DFT results

orthorhombic CsCeNiS3 (space group No. 63) by r²SCAN + SOC → orbital moment of Ni for a-axis magnetisation 0.049 Bohr magnetons, orbital moment μL of Ni for spins parallel to the c axis 0.083 Bohr magnetons
V4Ru5Ir (space group C2/m) by r²SCAN → ε′(633 nm) 8.4, imaginary dielectric function ε2(633 nm) 53